Calculated properties

LDA run on InCrBF6 (P1) (remark: doubtful: it includes the strain energy of another functional's geometry) finished: enthalpy of formation = -2.4 eV per atom
EV93 run on Ti4O (Pmmm) finished: DOS near E_F (about ±0.4 eV) = 0.704 states/eV per atom
r2SCAN run on Sr2Ag6Sn (P-3m1) finished: V/N = 23 A^3/atom
r2SCAN run on ZnReF6 (11-20) surface (R-3), d_slab = 7.8 Å finished: highest spin moment of any atom = 1.759 μB
PBEsol run on Sc2PtSn, slab model of the (110) surface, thickness: approx. 9 Å, indexing: ordered cell, substitution: Hf for outermost Sc finished: work function φ = 4.0 eV
HSE06 run on MoPd5 (Cmmm), neutral antisite Pd on the Mo sublattice, 36-atom simulation cell, Mo-rich chemical potentials (remark: doubtful: it includes the strain energy of another functional's geometry) finished: ΔE_f = -0.3 eV
r2SCAN run on rhombohedral KNbO3 (R3m), Pb substituting for K, 1 in 7 finished: cell parameter a = 5.664 angstrom, cell parameter along the c axis = 6.942 angstrom, doped-site bond distance d_avg, averaged over the 12 nearest neighbours = 2.808 angstrom, volumetric strain based on volume per atom = -1.169 %
PBEsol run on Rb2TeBr6 (I4/m), Br-site I (1-fold site), sublattice concentration 1/24 finished: ΔE_sub = 0.4 eV
HSE06 run on CaY2Te3 (P-3m1), neutral missing Te atom (next to 6 Y), 24-site supercell, all Δμ = 0 relative to the elemental phases (remark: doubtful: it includes the strain energy of another functional's geometry) finished: ΔE_f = 3.9 eV
r2SCAN run on Sc2ZrCo3 (P4/mmm) finished: cell parameter a = 3.170 angstrom, cell parameter along the c axis = 9.489 angstrom
r2SCAN run on CoNiIr2 (P4/mmm) finished: V/N = 13 A^3/atom
r2SCAN run on La3RhSe2, slab model of the (001) surface, thickness: approx. 9 Å, indexing: ordered cell, substitution: S for outermost Se finished: DOS near E_F (about ±0.2 eV) = 0.681 states/eV per atom
r²SCAN+rVV10 run on Ti2ZnAl3 (10-10) surface (P6_3/mmc), d_slab = 4.4 Å finished: surface energy = 1.9 J/m²
AM05 run on In3GaP2Sb2 (R3m), neutral antisite In on the Ga sublattice, 32-site supercell, all Δμ = 0 relative to the elemental phases (remark: doubtful: it includes the strain energy of another functional's geometry) finished: ΔE_f = 0.4 eV
r2SCAN run on TaFePt2 (P4/mmm), Fe-site Zn, sublattice concentration 1/8 finished: DOS near E_F (about ±0.4 eV) = 0.652 states/eV per atom, near-E_F spin polarization = 9.11 %, total spin magnetic moment of the cell = 8.938 μB, highest spin moment of any atom = 2.180 μB
HSE06 run on Pb6SSeTe4 (P1), neutral missing Te atom (site 3 of 4), supercell of 36 atoms finished: calculated widest band gap in the vicinity of the Fermi level = 0.476 eV, calculated electronic gap between occupied and empty levels = 0.476 eV